First-principles data

Calculations on Mo2Se8TiW [Cm] with vdW-DF3-opt1 yield an electronic density of states near the Fermi level (within about 0.4 eV) of 0.370 states/eV per atom.
With r²SCAN+rVV10, we obtain for a substitutional iridium impurity at the palladium site (Ir_Pd) in MgNiO4Pd [Imma] (site fraction 1/4) an electronic density of states near the Fermi level (within about 0.4 eV) of 0.206 states/eV per atom, a near-E_F spin polarization of 47.48 %, a total magnetic moment per cell of 6.88 Bohr magnetons and a largest atomic spin magnetic moment of 1.606 Bohr magnetons.
Calculations on a substitutional silicon impurity at the gallium site (Si_Ga) in Ca2GaMg3 [R-3m] (x_Si = 12.5%) with DFT-r2SCAN yield an electronic density of states near the Fermi level (within about 0.4 eV) of 0.573 states/eV per atom.
With DFT-PBEsol, we obtain for a substitutional germanium impurity at the arsenic site (Ge_As) in As2BaPt2 [I4/mmm] (site fraction 1/10) an electronic density of states near the Fermi level (within about 0.4 eV) of 0.478 states/eV per atom.
Calculations on a substitutional gallium impurity at the germanium site (Ga_Ge) in Al3Ge2Sc3Zn [P31m] (site fraction 1/6) with HSE12s yield an electronic density of states near the Fermi level (within about 0.4 eV) of 0.378 states/eV per atom.
With DFT-HSE06, we obtain for As substituting for Co in Co2HfSi2 [I4/mmm] (1 in 10) an electronic density of states near the Fermi level (within about 0.4 eV) of 0.339 states/eV per atom.
Calculations on CoMn3Mo2 [R-3m] with r²SCAN+rVV10 yield an electronic density of states near the Fermi level (within about 0.4 eV) of 1.099 states/eV per atom.
Calculations on a substitutional bismuth impurity at the antimony site (Bi_Sb) (next to 4 In) in ordered In0.8Al0.2As0.6Sb0.4 [R3m] (site fraction 1/8) with DFT-r2SCAN yield an electronic density of states near the Fermi level (within about 0.4 eV) of 0.044 states/eV per atom.
With DFT-r2SCAN, we obtain for a neutral copper vacancy (V_Cu) in CaCu2Sr2 [P4/mbm] (30 atoms per supercell) an electronic density of states near the Fermi level (within about 0.4 eV) of 0.662 states/eV per atom.
With DFT-r2SCAN, we obtain for Al substituting for Pt (site 3 of 3) in Pt5Au [P4/mmm] (1 in 20) an electronic density of states near the Fermi level (within about 0.4 eV) of 1.094 states/eV per atom.
With r²SCAN+SOC, we obtain for a neutral gold vacancy (V_Au) in Au4InZn3 [P4/mmm] (32 atoms per supercell) an electronic density of states near the Fermi level (within about 0.4 eV) of 0.267 states/eV per atom.
Calculations on Ca2Pt3InAl4 [P-4m2] with r²SCAN+SOC yield an electronic density of states near the Fermi level (within about 0.4 eV) of 0.433 states/eV per atom.